Computed values

1. orthorhombic TlMnGeO4 (space group Pnma, No. 62): PBE+U total magnetic moment per atom 0.68 μ_B/atom
2. trigonal ordered MoS0.75Se1.25 (space group P3m1, No. 156), P3m1 site ordering, fraction of unlike pairs = 10%: DFT-LDA (remark: doubtful: it includes the strain energy of another functional's geometry) E_rel (reference: P3m1 ordering, 15% unlike pairs) 1.641 meV/atom
3. rhombohedral ordered AlP0.5Sb0.5 (space group R3m, No. 160), (0001)-plane biaxial strain: +2%, cell clamped out of plane: r²SCAN+rVV10 calculated VBM–CBM gap 0.70 eV
4. monoclinic ordered W0.75Mo0.25Se1.5Te0.5 (space group Pm, No. 6): DFT (PBE) (remark: doubtful) electron effective mass m* 0.72 mₑ
5. trigonal ScYAlN3 (space group P3m1, No. 156): optB88-vdW electron effective mass m* 0.30 mₑ
6. rhombohedral Ba2HgGa2O6 (space group R-3m, No. 166): DFT (PBEsol) a 5.960 Å, cell length c 18.20 Å, ρ 6.323 g/cm^3, nearest-neighbor distance averaged over all atoms 1.998 Å
7. Bi3SbTe6, sheet, +2% uniaxial strain along a shortest lattice vector: DFT (r2SCAN) a 4.456 Å, cell length b 7.553 Å, thickness d from the bottommost to the topmost atom 7.465 Å, resulting in-plane strain in the transverse direction -0.470 %
8. orthorhombic Al2PCl (space group Pmn2_1, No. 31): DFT (PBE) electron effective mass m* 0.29 mₑ
9. wurtzite AlSb: GW (G0W0 from PBE) calculated VBM–CBM gap 1.52 eV; vs observed: AlSb (cubic, F-43m): band gap 1.62 eV (298 K)
10. CaCl2-type CaBr2 (space group Pnnm), -0.5% uniaxial strain along [010]: DFT (PBEsol) electron effective mass m* 0.78 mₑ
11. trigonal Cd6S5Se (space group P3m1, No. 156): HSE06@PBE calculated minimum direct band gap 1.622 eV
12. hexagonal GaB5N3As3 (space group P-6m2, No. 187): rev-vdW-DF2 formation enthalpy 0.55 eV per atom